DFT results

## Co2PdTa4Se12 (C2/m, monoclinic)
r2SCAN+rVV10 results
Se p contribution to the DOS at the Fermi level: 35 %

## Na5Mg3Mn2Se10 (C2/m, monoclinic)
r2SCAN results
Se p contribution to the DOS at the Fermi level: 96 %

## CoGe3Se8 (P-3m1, trigonal)
r2SCAN+rVV10 results
Se p contribution to the DOS at the Fermi level: 89 %

## Chevrel-phase Mo3Se4
r2SCAN results
Se p contribution to the DOS at the Fermi level: 32 %